DFT results

Calculations on interstitial C near the interface of amorphous Al2O3 on amorphous InGa3Zn2O8 (0.8 Å into the amorphous InGa3Zn2O8 from interface 2, bonded to 1 Ga + 2 O at charge +2, bonded to 1 Ga + 1 In + 1 O at charge 0) with r²SCAN (remark: one site in one model; one charge is only metastable; the glass itself may hold the carrier; includes a wider rearrangement of the stack; the same calculation in HSE06 missed its lab check) yield a transition level above valence band of amorphous InGa3Zn2O8 (+2/0) of 2.56 eV.